Relaxed structures from a DFT study of Si on Al's site at the As core of the 90° Shockley partial in AlAs (F-43m)

They can include metastable forms and reference structures, such as a clean host or a free molecule. Learned potentials proposed many of the starting structures, and made any amorphous part.

The defect in the dipole's cell (Al287As288Si, charge +1), relaxed in r2SCAN:
576
Lattice="19.6482 -19.728 0.0167 22.0094 19.728 -0.0284 0 0 16.0645" pbc="T T T"
Al 22.732 -16.016 0.013
As 10.985 -10.311 0.01
As 20.341 -6.998 0.003
As 27.232 -6.988 0.007
Al 22.662 -6.16 0.003
Al 29.544 -6.207 0.02
Al 8.623 -6.136 0.009
As 29.61 -3.758 0.034
As 8.541 -3.666 0.013
As 22.787 -3.699 0.004
Al 3.827 -2.863 0.004
Al 18.216 -2.89 -0.002
Al 25.109 -2.856 0
As 25.403 -0.402 -0.001
Al 1.117 0.423 0.004
As 21.18 2.871 -0.002
As 28.152 2.874 0.019
Al 16.675 3.747 -0.003
Al 23.513 3.716 0.003
As 30.618 6.113 0.03
As 16.739 6.186 0.001
As 23.627 6.175 -0.001
Al 32.97 6.915 -0.017
Al 19.046 6.996 -0.004
Al 25.958 6.997 0.006
As 12.156 9.445 -0.015
As 19.067 9.446 -0.005
As 25.998 9.462 -0.005
Al 14.462 10.231 0.018
Al 21.369 10.282 -0.012
Al 28.328 10.28 0.002
As 28.31 12.75 -0.014
Al 16.731 13.47 -0.012
Al 23.638 13.568 -0.022
Al 31.922 -3.014 0.142
As 3.46 -0.414 0.074
Al 7.994 0.436 0.06
Al 30.549 3.631 0.069
As 14.437 12.669 0.052
Al 14.07 0.633 0.163
As 32.292 -0.587 0.439
Al 11.52 0.648 1.532
As 34.754 -0.548 1.701
As 12.257 -3.614 1.867
As 10.956 2.985 1.938
As 16.988 -16.842 2.008
Al 19.3 -16.014 2.014
As 19.173 -13.559 2.011
As 26.064 -13.512 1.994
Al 14.466 -12.797 2.01
Al 21.483 -12.734 2.014
As 14.472 -10.309 2.005
As 21.452 -10.277 2.011
As 28.342 -10.253 1.998
Al 16.808 -9.472 2.012
Al 30.659 -9.496 2.008
Al 9.827 -9.433 2.021
Al 23.757 -9.44 2.013
As 30.66 -7.067 2.014
As 16.858 -6.998 2.016
As 23.791 -6.986 2.011
As 9.843 -6.932 2.014
Al 19.197 -6.177 2.013
Al 26.101 -6.172 2.011
Al 12.192 -6.108 1.951
As 5.049 -3.666 2.018
As 19.329 -3.711 2.019
As 26.192 -3.715 2.009
Al 35.172 -2.993 1.967
Al 14.684 -2.865 1.978
Al 21.67 -2.868 2.013
Al 28.501 -2.92 2.019
As 28.771 -0.462 1.97
As 15.187 -0.434 2.046
As 21.96 -0.413 2.018
Al 17.507 0.414 2.007
Al 24.294 0.443 2.003
Al 39.361 0.446 1.991
As 4.231 2.874 1.999
As 17.747 2.865 2.004
As 24.652 2.89 2.019
Al 34.174 3.511 2.001
Al 20.062 3.704 2.008
Al 27.018 3.706 2.034
Al 6.483 3.773 1.971
Al 13.231 3.828 2
As 34.145 6.025 1.975
As 20.171 6.16 2.005
As 27.118 6.171 2.021
As 13.29 6.251 2.005
Al 8.705 7.041 1.96
Al 15.607 6.996 2.01
Al 22.484 7.002 2.007
Al 29.47 6.96 2.042
As 15.618 9.432 2.018
As 29.507 9.447 2.013
As 22.523 9.463 1.999
Al 17.917 10.25 2.006
Al 24.84 10.295 2.002
As 17.885 12.698 2.001
As 24.819 12.76 1.99
Al 20.17 13.548 1.986
Al 27.14 13.594 1.995
As 20.063 16.01 1.97
Al 22.348 16.848 1.972
As 22.026 19.305 1.978
Al 32.951 -6.266 2.094
Al 7.371 -2.797 2.053
Al 4.667 0.432 2.052
As 31.734 2.752 2.097
As 32.911 -3.823 2.198
As 7.065 -0.341 2.179
Al 31.061 0.357 2.342
As 11.817 -0.423 3.737
Al 35.832 0.422 3.814
Al 11.185 -2.814 3.931
As 38.19 -0.427 3.927
As 20.452 -16.852 4.022
Al 22.748 -16.019 4.03
As 15.68 -13.569 4.016
As 22.631 -13.565 4.023
Al 18.006 -12.744 4.019
Al 24.923 -12.729 4.019
As 10.992 -10.305 4.02
As 17.983 -10.282 4.018
As 24.887 -10.281 4.018
Al 20.304 -9.458 4.019
Al 27.188 -9.476 4.011
Al 13.316 -9.435 4.007
As 20.348 -6.997 4.018
As 27.19 -7.041 4.018
As 13.343 -6.938 3.99
Al 29.508 -6.323 4.02
Al 22.666 -6.16 4.019
Al 15.7 -6.149 4.02
Al 8.688 -6.036 4.027
As 29.495 -3.909 4.007
As 36.303 -3.759 3.996
As 15.802 -3.671 4.027
As 22.79 -3.701 4.019
As 8.716 -3.51 4.035
Al 3.814 -2.869 4.018
Al 18.189 -2.875 4.025
Al 25.111 -2.869 4.018
As 3.492 -0.413 4.027
As 25.384 -0.414 4.011
Al 1.158 0.426 3.999
Al 14.087 0.425 4.046
Al 20.876 0.423 4.045
Al 27.698 0.417 3.952
As 28.196 2.846 4.041
As 14.322 2.881 3.977
As 21.179 2.874 4.022
As 35.467 2.851 3.984
As 7.554 3.017 4.007
Al 16.627 3.698 4.008
Al 23.513 3.721 4.024
Al 37.8 3.702 3.979
Al 9.833 3.826 3.978
As 16.722 6.147 4.013
As 23.633 6.183 4.017
As 9.851 6.259 3.964
Al 32.988 6.923 3.995
Al 12.149 7.043 4.009
Al 19.03 6.974 4.012
Al 25.965 7.013 4.022
As 19.062 9.425 4.008
As 12.152 9.471 4.016
As 26.017 9.485 4.011
Al 14.471 10.221 4.028
Al 21.362 10.273 4.006
Al 28.351 10.318 4.012
As 21.33 12.732 3.994
As 28.362 12.807 4
Al 16.733 13.511 4.003
Al 23.634 13.563 3.996
As 23.522 16.022 3.983
Al 18.906 16.845 3.97
As 18.523 -0.423 4.064
Al 30.62 3.603 4.112
As 30.64 6.093 4.058
As 14.46 12.653 4.055
Al 31.715 -3.038 4.21
Al 8.043 0.623 4.282
As 31.201 -0.622 4.711
Al 10.366 0.645 5.381
As 28.921 -0.6 5.812
As 34.867 -0.481 5.825
Al 39.349 0.426 5.943
As 10.969 2.965 5.942
As 16.966 -16.853 6.017
Al 19.283 -16.024 6.029
As 19.169 -13.565 6.03
As 26.061 -13.512 6.044
Al 14.511 -12.737 6.026
Al 21.479 -12.741 6.032
As 14.495 -10.265 6.015
As 21.449 -10.282 6.03
As 28.339 -10.256 6.023
Al 16.828 -9.451 6.025
Al 30.65 -9.481 6.044
Al 9.831 -9.431 6.03
Al 23.754 -9.448 6.025
As 16.874 -6.984 6.018
As 23.785 -6.995 6.029
As 9.846 -6.931 6.031
Al 19.212 -6.168 6.027
Al 26.096 -6.195 6.03
Al 12.193 -6.1 6.018
As 5.022 -3.697 6.021
As 19.347 -3.707 6.023
As 26.175 -3.745 6.031
As 12.253 -3.602 6.021
Al 28.492 -3.02 6.012
Al 21.691 -2.865 6.033
Al 35.148 -2.944 5.989
Al 7.334 -2.823 6.031
As 22.02 -0.415 6.038
Al 24.355 0.442 6.04
As 4.221 2.878 6.034
As 17.726 2.862 6.024
As 24.664 2.892 6.03
Al 20.05 3.699 6.027
Al 27.026 3.705 6.027
Al 34.276 3.681 6.028
Al 6.481 3.772 6.04
Al 13.242 3.77 5.968
As 34.197 6.148 6.009
As 13.285 6.207 6.003
As 20.164 6.157 6.023
As 27.124 6.172 6.027
Al 8.706 7.034 5.987
Al 15.597 6.981 6.018
Al 22.479 6.997 6.023
Al 29.471 6.978 6.042
As 15.617 9.418 6.029
As 22.518 9.458 6.016
As 29.508 9.46 6.021
Al 17.916 10.242 6.011
Al 24.835 10.285 6.017
As 17.892 12.689 5.997
As 24.808 12.747 6.006
Al 20.173 13.552 5.999
Al 27.128 13.573 6.003
As 20.067 16.012 5.978
Al 22.35 16.858 5.989
As 22.049 19.317 5.975
As 30.648 -7.048 6.051
Al 32.957 -6.297 6.076
As 32.931 -3.864 6.127
Al 14.663 -2.843 6.06
As 6.805 -0.412 6.139
Al 4.512 0.422 6.085
Al 17.395 0.418 6.076
As 31.944 2.824 6.126
As 15 -0.384 6.155
Al 32.644 0.441 6.364
As 10.353 -0.393 7.701
Al 35.989 0.384 7.822
Al 10.867 -2.821 7.947
Al 9.866 3.804 7.949
As 20.434 -16.853 8.044
As 15.68 -13.569 8.036
As 22.631 -13.556 8.043
Al 18.004 -12.742 8.041
Al 24.916 -12.685 8.037
As 10.992 -10.281 8.045
As 17.983 -10.275 8.037
As 24.9 -10.238 8.037
Al 13.327 -9.45 8.029
Al 20.306 -9.451 8.039
Al 27.208 -9.43 8.03
As 13.373 -6.971 8.007
As 20.354 -6.987 8.039
As 27.24 -6.98 8.04
Al 15.724 -6.17 8.032
Al 22.676 -6.152 8.041
Al 8.624 -6.137 8.043
As 36.311 -3.808 7.97
As 8.54 -3.667 8.048
As 15.858 -3.705 8.028
As 22.816 -3.689 8.041
Al 3.826 -2.862 8.041
Al 18.225 -2.883 8.038
Al 25.149 -2.853 8.045
As 18.579 -0.436 8.033
As 25.588 -0.407 7.983
As 38.298 -0.439 7.959
Al 20.913 0.421 8.039
Al 27.993 0.422 7.989
As 35.472 2.815 8.017
As 7.63 2.893 8.022
As 21.184 2.874 8.033
As 28.239 2.869 8.009
As 14.345 3.03 8.019
Al 23.518 3.717 8.035
Al 37.792 3.693 8.01
Al 16.671 3.751 8.031
As 30.646 6.122 8.043
As 9.85 6.237 7.991
As 16.736 6.189 8.032
As 23.629 6.177 8.032
Al 12.153 7.014 8.014
Al 19.041 7.001 8.029
Al 25.962 6.995 8.034
Al 32.988 6.954 8.023
As 12.152 9.447 8.028
As 19.064 9.45 8.026
As 26 9.461 8.026
Al 14.468 10.21 8.038
Al 21.366 10.285 8.023
Al 28.329 10.283 8.029
As 21.331 12.743 8.014
As 28.309 12.753 8.018
Al 16.738 13.478 7.999
Al 23.637 13.571 8.014
As 23.528 16.03 8.004
Al 18.907 16.826 7.985
Al 22.728 -16.016 8.051
Al 29.552 -6.189 8.058
As 29.624 -3.727 8.057
As 3.462 -0.414 8.114
Al 1.118 0.421 8.055
Al 7.989 0.435 8.097
Al 30.638 3.638 8.091
As 14.453 12.641 8.058
Al 31.958 -3.024 8.193
Al 14.064 0.634 8.199
As 32.547 -0.622 8.604
Al 11.518 0.648 9.565
As 34.83 -0.646 9.704
As 12.258 -3.611 9.901
As 16.966 -16.857 10.043
As 19.17 -13.563 10.049
As 26.062 -13.51 10.03
Al 14.47 -12.783 10.044
As 14.479 -10.297 10.042
As 21.458 -10.273 10.046
As 28.335 -10.25 10.036
Al 16.814 -9.464 10.047
Al 30.645 -9.485 10.049
Al 23.764 -9.431 10.049
As 23.81 -6.974 10.048
Al 19.208 -6.169 10.048
Al 12.193 -6.105 9.988
Al 26.122 -6.149 10.05
Al 35.176 -3.073 9.992
Al 14.685 -2.862 10.011
Al 21.7 -2.86 10.05
As 22.053 -0.409 10.038
Al 17.506 0.419 10.039
Al 24.43 0.426 10.017
Al 39.313 0.417 10.011
As 4.231 2.874 10.035
As 17.747 2.87 10.037
As 24.681 2.882 10.031
As 10.955 2.984 9.971
Al 34.169 3.557 10.029
Al 20.062 3.71 10.039
Al 27.048 3.684 10.036
Al 6.481 3.774 10.006
Al 13.229 3.828 10.034
As 34.149 6.062 10.021
As 13.29 6.25 10.039
As 20.169 6.166 10.037
As 27.132 6.156 10.035
Al 8.702 7.044 9.996
Al 15.606 6.997 10.044
Al 22.484 7.005 10.038
As 22.521 9.466 10.033
As 29.509 9.454 10.036
Al 17.912 10.256 10.035
Al 24.84 10.294 10.033
As 17.877 12.704 10.026
As 24.817 12.76 10.025
Al 20.163 13.551 10.021
Al 27.138 13.593 10.029
As 20.052 16.007 10.004
Al 22.334 16.853 10.008
As 22.001 19.306 10.023
Al 19.278 -16.021 10.053
Al 21.48 -12.733 10.05
Al 9.831 -9.431 10.062
As 30.642 -7.054 10.062
As 16.867 -6.99 10.05
As 9.845 -6.93 10.051
Al 32.959 -6.341 10.103
As 5.045 -3.667 10.056
As 19.351 -3.703 10.053
As 26.245 -3.69 10.053
Al 28.565 -2.882 10.078
Al 7.368 -2.798 10.088
As 15.187 -0.431 10.078
As 28.942 -0.434 10.062
Al 4.659 0.431 10.095
As 31.745 2.808 10.133
Al 29.477 6.97 10.053
As 15.616 9.431 10.051
As 32.941 -3.937 10.188
As 7.059 -0.342 10.216
Al 31.257 0.385 10.396
As 11.817 -0.424 11.768
As 38.076 -0.436 11.94
As 15.656 -13.606 12.048
Al 13.314 -9.44 12.045
Al 27.203 -9.438 12.048
As 13.344 -6.942 12.025
As 36.293 -3.783 12.046
Al 11.184 -2.814 11.964
Al 35.609 0.305 11.96
Al 1.128 0.42 12.043
Al 20.901 0.421 12.046
As 35.403 2.771 12.014
As 14.323 2.881 12.008
As 21.188 2.874 12.043
As 7.555 3.017 12.039
Al 16.627 3.703 12.041
Al 23.526 3.713 12.04
Al 37.742 3.653 12.01
Al 9.833 3.826 12.011
As 16.721 6.153 12.049
As 23.639 6.177 12.04
As 9.85 6.258 11.996
Al 32.986 6.911 12.047
Al 12.148 7.043 12.041
Al 19.029 6.98 12.044
Al 25.972 7.004 12.04
As 19.057 9.433 12.04
As 12.15 9.47 12.046
As 26.019 9.477 12.036
Al 21.358 10.277 12.04
Al 28.352 10.314 12.042
As 21.321 12.737 12.032
As 28.362 12.804 12.031
Al 16.725 13.499 12.039
Al 23.627 13.564 12.03
As 23.51 16.023 12.019
Al 18.88 16.854 11.997
As 20.451 -16.853 12.053
Al 22.747 -16.015 12.063
As 22.635 -13.558 12.057
Al 17.984 -12.763 12.053
Al 24.928 -12.714 12.053
As 10.994 -10.313 12.064
As 17.977 -10.295 12.051
As 24.902 -10.261 12.053
Al 20.301 -9.461 12.053
As 20.357 -6.997 12.052
As 27.228 -6.992 12.058
Al 15.7 -6.15 12.052
Al 22.678 -6.152 12.054
Al 29.538 -6.21 12.072
Al 8.687 -6.036 12.062
As 29.6 -3.769 12.085
As 15.805 -3.671 12.057
As 22.823 -3.692 12.055
As 8.715 -3.511 12.068
Al 3.804 -2.869 12.054
Al 18.193 -2.873 12.05
Al 25.153 -2.851 12.064
As 3.472 -0.414 12.068
As 18.54 -0.422 12.08
As 25.495 -0.402 12.06
Al 14.086 0.426 12.077
Al 27.851 0.423 12.086
As 28.181 2.873 12.07
Al 30.568 3.66 12.129
As 30.627 6.134 12.08
Al 14.471 10.213 12.067
As 14.456 12.637 12.096
Al 31.885 -2.948 12.173
As 32.362 -0.583 12.297
Al 8.044 0.623 12.315
Al 10.368 0.646 13.412
Al 39.263 0.409 13.936
As 16.96 -16.865 14.034
As 14.474 -10.314 14.047
As 16.864 -7.005 14.048
Al 12.191 -6.103 14.05
As 19.34 -3.716 14.049
As 22.005 -0.419 14.049
Al 24.335 0.44 14.041
As 10.971 2.966 13.974
Al 34.16 3.492 14.042
Al 13.244 3.769 14
As 13.288 6.206 14.033
Al 8.708 7.039 14.017
Al 22.484 6.992 14.049
As 22.519 9.454 14.045
Al 17.914 10.244 14.049
Al 24.837 10.28 14.044
As 17.882 12.69 14.041
As 24.808 12.743 14.034
Al 20.161 13.56 14.037
Al 27.127 13.569 14.035
As 20.043 16.026 14.016
Al 22.332 16.859 14.025
As 21.989 19.316 14.018
Al 19.278 -16.03 14.053
As 19.163 -13.571 14.06
As 26.063 -13.509 14.074
Al 14.462 -12.802 14.054
Al 21.476 -12.739 14.063
As 21.453 -10.278 14.061
As 28.341 -10.251 14.053
Al 16.808 -9.478 14.054
Al 30.649 -9.47 14.069
Al 9.829 -9.435 14.066
Al 23.76 -9.433 14.057
As 23.805 -6.976 14.063
As 30.653 -7.039 14.079
As 9.845 -6.934 14.065
Al 32.959 -6.279 14.114
Al 19.202 -6.179 14.054
Al 26.118 -6.149 14.065
As 5.022 -3.7 14.051
As 26.241 -3.691 14.077
As 12.253 -3.605 14.051
Al 21.684 -2.87 14.052
Al 28.561 -2.871 14.089
Al 35.178 -2.937 14.063
Al 7.332 -2.823 14.062
Al 14.662 -2.844 14.088
As 34.791 -0.509 14.106
As 28.949 -0.43 14.12
Al 4.513 0.422 14.113
Al 17.399 0.417 14.093
As 31.74 2.776 14.147
As 4.224 2.879 14.062
As 17.731 2.861 14.052
As 24.653 2.89 14.057
Al 20.056 3.697 14.05
Al 27.008 3.716 14.067
Al 6.483 3.775 14.07
As 34.152 6.015 14.056
As 20.167 6.156 14.051
As 27.115 6.179 14.06
Al 15.597 6.986 14.056
Al 29.462 6.981 14.08
As 15.613 9.424 14.076
As 29.504 9.462 14.057
As 32.947 -3.861 14.164
As 6.805 -0.412 14.17
As 15.004 -0.385 14.182
Al 31.368 0.317 14.28
As 10.358 -0.393 15.731
Si 35.961 0.322 15.945
As 13.367 -6.987 16.036
As 36.298 -3.82 16.046
Al 10.868 -2.821 15.977
As 38.249 -0.41 16.035
Al 27.737 0.434 16.033
As 35.495 2.714 16.044
Al 37.808 3.665 16.03
Al 9.868 3.805 15.979
As 9.852 6.238 16.019
Al 12.156 7.013 16.042
As 21.332 12.742 16.042
As 23.528 16.028 16.028
Al 18.882 16.816 16.035
As 20.438 -16.852 16.067
As 15.661 -13.6 16.064
As 22.632 -13.556 16.072
Al 17.991 -12.758 16.068
Al 24.916 -12.686 16.067
As 17.971 -10.291 16.067
As 24.898 -10.241 16.067
Al 13.316 -9.47 16.055
Al 20.296 -9.461 16.068
Al 27.206 -9.435 16.06
Al 15.716 -6.18 16.06
As 15.851 -3.713 16.057
As 18.563 -0.442 16.055
Al 20.891 0.421 16.052
As 7.632 2.894 16.052
As 14.348 3.029 16.051
